Computed values

Q: What does r2SCAN give for a (0 1 0)-oriented surface of SiSn (space group Pnnm, #58) (12.7 Å film, hydrogen-capped)?
A: The ionisation energy is 4.57 eV.

Q: What does MS-B86bl give for GeSi₂Ti₃Zr₃ (space group P6̄2m, #189)?
A: The average DOS within approximately ±0.4 eV of the Fermi level is 0.704 states/eV per atom.

Task: estimate the r2SCAN result for a neutral O interstitial in NaZr2TiF11 (space group C2/m) (30-atom cell, from the pure elements).
Answer: formation energy -5.01 eV

Task: estimate the PBEsol result for a neutral Va_Sb center (next to 2 Ga and 2 In) in As₃Ga₂In₄Sb₃ (space group Pm, #6) (24-atom cell).
Answer: mean radial displacement of the defect's first coordination shell (positive outward) -0.383 Å and largest displacement magnitude among host-lattice atoms 1.544 Å

Task: estimate the WC result for a (1 0 0)-oriented surface of ClHgTl (space group P4/nmm, #129) (6.5 Å film).
Answer: ionisation energy 5.48 eV

Q: What does PET-OMat-S (machine-learned potential) give for Ag₃Au₃CuIn₆Ni₂ (space group R3, #146)?
A: The K0 is 81 GPa.

Task: estimate the PBEsol result for a (1 1 0)-oriented surface of Mg₃Sr₄Zn₂ (space group C2/m, #12) (4.3 Å film).
Answer: surface formation energy 0.63 J/m^2

Q: What does HSE06 give for the (100) surface of Ti4CoCu3 (space group I4mm) (4.3 Å film) (remark: doubtful: it includes the strain energy of another functional's geometry)?
A: The surface formation energy is 1.81 J/m^2.